Computed values

According to r2SCAN, NaNp5S8 (I-4) has an energy of formation of -2.10 eV per atom.
According to r2SCAN+U+rVV10, Br6NiRbTl (P312) has an energy of formation of -0.90 eV per atom.
At the r2SCAN level, MnTa3S8 (P63mc) shows an energy of formation of -1.08 eV per atom.
At the r2SCAN+U level, Cr2F8Mo (C2/m) shows an energy of formation of -2.80 eV per atom.